Simulation summary

At the HSEsol level, SrSiF (space group R-3m, no. 166) shows a m_e* of 0.28 m_e.
According to HSE06, HfMo3Se2Te6 (space group P3m1) (remark: doubtful: it includes the strain energy of another functional's geometry) has a heat of formation of -0.53 eV/atom.
At the SG4 level, SrIr2P2 (space group I4/mmm, no. 139) (+1.5% uniaxial strain along [110]) shows an atomic volume of 18.2 Å3/atom.
According to PBEsol, CuAl3 (space group Pm-3m, no. 221) has an atomic volume of 14.8 Å3/atom.
At the mBEEF level, bromoform (CHBr3) (space group P63, no. 173) (at 8 GPa) (remark: doubtful) shows a hole effective mass (harmonic mean over directions) of 0.873 m_e.
According to r²SCAN, BiTiF6 (space group R-3, no. 148) (+0.75% uniaxial strain along [0001]) has a mean lateral strain ε_lat of -0.499 %.
At the PET-OMat-S (machine-learned potential) level, GeSi7C2 (space group Imm2, no. 44) shows an atomic volume of 15.9 Å3/atom.
According to HSE06, Na3ClBr2 (space group P-3m1, no. 164) has a theoretical minimum vertical band gap of 5.404 eV, a Voigt–Reuss–Hill shear modulus of 12.96 GPa, an E_Hill of 32.43 GPa, an elastic constant C11 of 38.23 GPa, an elastic constant C12 of 12.79 GPa and an elastic constant C13 of 14.32 GPa.
At the PBEsol level, Sr6AsP2At3 (space group C2/m, no. 12) (+1% uniaxial strain along [100]) (remark: doubtful) shows a hole effective mass (harmonic mean over directions) of 0.597 m_e.
At the BEEF-vdW level, IrRhCoCu (space group P3m1, no. 156) (spins parallel) shows a theoretical energy band gap of 0.00 eV.
At the TM level, HfCo8 (space group I4/mmm, no. 139) (spins ferromagnetic) shows a magnetic moment per atom of 1.27 μB per atom.
According to PBEsol, AgIn2AsS4 (space group Pmn21, no. 31) has a theoretical energy band gap of 0.00 eV.
At the PBEsol level, Ni8N (space group P42/mnm, no. 136) shows a magnetic moment per atom of 0.28 μB per atom.
At the MACE-MPA-0 (machine-learned potential) level, LaCo4Si (space group Cmmm) shows a Voigt–Reuss–Hill shear modulus of 42.78 GPa, an E_Hill of 115.5 GPa, a polycrystalline Poisson's ratio ν (Hill average) of 0.350, a polycrystalline longitudinal sound velocity of 4.886 km s⁻¹, a v_t (polycrystal) of 2.349 km s⁻¹ and an elastic Debye temperature θ_D of 323.4 K.
At the r²SCAN level, A15 Mo3Si (space group Pm-3n, no. 223) (+1.5% biaxial strain in the (001) plane) shows an energy relative to the unstrained structure of 10.60 meV atom⁻¹ and a ⟨σ_∥⟩ (tension positive) of 7.823 GPa.
According to PBEsol, BaTa2Se2S4 (space group Cm, no. 8) (at 2 GPa) (remark: doubtful) has a m_e* of 1.16 m_e.
At the PBEsol level, Rb2InGaAs2O (space group Cm, no. 8) (at 3 GPa) shows a m_e* of 0.27 m_e.
At the HSE06 level, SrCu3Ge4O12 (space group Im-3, no. 204) (+1% biaxial strain in the (001) plane) shows a largest atomic spin magnetic moment of 0.740 μ_B, an energy relative to the unstrained structure of 2.538 meV atom⁻¹ and a ⟨σ_∥⟩ (tension positive) of 4.481 GPa.
According to PBEsol, Ta3RhFe2Al3 (space group P-62m, no. 189) (on the lattice of Hf3RhFe2Al3) has an electronic DOS in a window of about ±0.2 eV centered on the Fermi energy of 0.569 states/eV per atom, a spin polarization near E_F of 8.65 %, a Voigt–Reuss–Hill shear modulus of 60.28 GPa, an E_Hill of 159.2 GPa, an elastic constant C11 of 229.7 GPa and an elastic constant C12 of 106.2 GPa.
According to PBEsol, Co2PdNi4 (space group I4mm, no. 107) has an atomic volume of 11.1 Å3/atom.
According to rVV10, CH3BCl5NSi (space group P21/m, no. 11) (remark: doubtful) has a hole effective mass (harmonic mean over directions) of 2.767 m_e.
According to EV93, MnPd (space group P4/mmm, no. 123) (+3% biaxial strain in the (001) plane, other dimensions held) (remark: not the ground state) has an electronic DOS in a window of about ±0.2 eV centered on the Fermi energy of 0.392 states/eV per atom, a mean carrier speed at the Fermi energy of 6.470 10⁵ m/s, a spin polarization near E_F of -33.27 % and a largest atomic spin magnetic moment of 4.020 μ_B. As measured, unstrained MnPd (CuAuI type, P4/mmm) has an ordered moment of 4.4 μB (for Mn, 298 K, neutron diffraction).
According to r²SCAN, UO3 (space group P212121) (+3.6% shear strain between [100] and [010]) has a frequency of the lowest Γ-point optical mode (negative values denote imaginary frequencies) of 64.49 cm^-1, a ⟨ε_∞⟩ of 5.771 and a polarization-averaged long-wavelength refractive index of 2.402.
According to LDA, NpCo2Si2 (space group I4/mmm) (remark: not the ground state) has an electronic DOS in a window of about ±0.2 eV centered on the Fermi energy of 1.946 states/eV per atom, a spin polarization near E_F of 67.90 % and a largest atomic spin magnetic moment of 3.038 μ_B.
At the r²SCAN level, Y3Pd2In3 (space group P-62m, no. 189) (-0.8% biaxial strain in the (0001) plane) shows a unit-cell parameter a of 7.619 Å, a unit-cell edge length c of 3.689 Å, a crystallographic density D_x of 7.378 g/cc, an average nearest-neighbor distance ⟨d_NN⟩ of 2.959 Å, a minimum first-shell distance around Y of 2.939 Å and a longest center-to-vertex distance in the Y coordination polyhedron of 2.939 Å.
According to PET-OMat-S (machine-learned potential), HfMo3C2N2 (space group R-3m, no. 166) has a bulk modulus B of 300 GPa.
At the PBEsol level, Ga6AlN2As5 (space group Cm, no. 8) (on the lattice of Ga6AlN2P5) shows a theoretical energy band gap of 0.27 eV.
At the PET-OMAD-S (machine-learned potential) level, Rh6PdCu (space group C2/m, no. 12) (C2/m order with 50% unlike pairs) shows an atomic volume of 13.4 Å3/atom.
According to PBE+U, Cs2CrV2O8 (space group Pba2, no. 32) has a unit-cell parameter a of 8.964 Å, a b-axis length of 9.142 Å and a unit-cell edge length c of 6.211 Å.
According to r²SCAN, In2Ga2GeO8 (space group C2/m) has a minimum first-shell distance around Ga of 1.840 Å and a longest center-to-vertex distance in the Ga coordination polyhedron of 1.880 Å.
At the optB88-vdW level, Mo3S5Te (space group P3m1, no. 156) shows an electronic DOS in a window of about ±0.2 eV centered on the Fermi energy of 0.384 states/eV per atom.
At the SCAN level, B2 TiRu (+6.75% shear strain between [110] and [001]) shows an electronic DOS in a window of about ±0.2 eV centered on the Fermi energy of 0.211 states/eV per atom, a mean carrier speed at the Fermi energy of 7.492 10⁵ m/s, an energy relative to the unstrained structure of 20.93 meV atom⁻¹ and a shear stress τ of 6.931 GPa.